{"formula": "Hf2Ga", "sg": "I4/mcm, no. 140", "case": "(101) surface plane", "xc": "r2SCAN", "WF [eV]": 3.72}
{"formula": "Sc5Rh", "sg": "C2/m, no. 12", "case": "(001) surface plane", "xc": "PBEsol", "WF [eV]": 3.31}
{"formula": "Fe13Si2", "sg": "P-1, no. 2", "case": "(113) surface plane", "xc": "r2SCAN", "WF [eV]": 4.73}
{"formula": "Fe3Co7", "sg": "C2/m", "case": "(201) surface", "xc": "r2SCAN+rVV10", "WF [eV]": 4.48}
{"formula": "TiCo4Al3", "sg": "I4/mmm, no. 139", "case": "(114) surface plane", "xc": "r2SCAN", "WF [eV]": 4.63}
{"formula": "Hf4O", "sg": "Cmce, no. 64", "case": "(110) surface plane", "xc": "r2SCAN", "WF [eV]": 3.75}
{"formula": "Sb5Se5S2", "sg": "C2/m, no. 12", "case": "(201) surface plane", "xc": "r2SCAN+rVV10", "WF [eV]": 4.28}
{"formula": "RbAu3Ga2", "sg": "Pnma, no. 62", "case": "(011) surface plane", "xc": "r2SCAN", "WF [eV]": 3.26}
{"formula": "SrCoGa4", "sg": "Pmma, no. 51", "case": "(101) surface plane, spin-restricted", "xc": "PBEsol", "WF [eV]": 3.41}
{"formula": "Ca3Ni4Si4", "sg": "Immm", "case": "(101) surface, no spin", "xc": "r2SCAN", "WF [eV]": 2.66}
{"formula": "tin sesquiselenide (Sn2Se3)", "sg": "P-3m1, no. 164", "case": "(0001) surface plane", "xc": "r2SCAN+rVV10", "WF [eV]": 5.07}
{"formula": "B2 RuAl", "sg": "Pm-3m", "case": "(110) surface", "xc": "r2SCAN", "WF [eV]": 4.77}
{"formula": "Hf2CuGe4", "sg": "Cmcm, no. 63", "case": "(101) surface plane", "xc": "LDA", "WF [eV]": 4.49}
{"formula": "Mg5Zn6", "sg": "Cmmm, no. 65", "case": "(111) surface plane", "xc": "r2SCAN", "WF [eV]": 3.80}
{"formula": "ZrTi2", "sg": "P6/mmm", "case": "(10-12) surface", "xc": "r2SCAN", "WF [eV]": 3.66}
{"formula": "Pd4Cu3Al2", "sg": "I4/mmm", "case": "(105) surface", "xc": "r2SCAN", "WF [eV]": 4.66}
{"formula": "Mg3Ag2Ga9", "sg": "Immm", "case": "(123) surface", "xc": "r2SCAN", "WF [eV]": 4.20}
{"formula": "LiSc3Rh4", "sg": "R-3m, no. 166", "case": "(12-38) surface plane", "xc": "r2SCAN", "WF [eV]": 3.59}
{"formula": "La2Al7", "sg": "C2/m, no. 12", "case": "(31-2) surface plane", "xc": "r2SCAN", "WF [eV]": 3.68}
{"formula": "CaCu3Ga2", "sg": "P6/mmm", "case": "(20-21) surface", "xc": "r2SCAN", "WF [eV]": 3.62}
{"formula": "Tc5Si3", "sg": "I4/mcm", "case": "(100) surface", "xc": "r2SCAN", "WF [eV]": 4.50}
{"formula": "Sm3Ga2Sn3", "sg": "Cmcm, no. 63", "case": "(111) surface plane", "xc": "r2SCAN", "WF [eV]": 4.09}
{"formula": "In2Zr5N3", "sg": "R-3m, no. 166", "case": "(01-18) surface plane", "xc": "r2SCAN", "WF [eV]": 3.30}
{"formula": "Ta4FeGa", "sg": "P4/mcc", "case": "(001) surface", "xc": "r2SCAN", "WF [eV]": 4.43}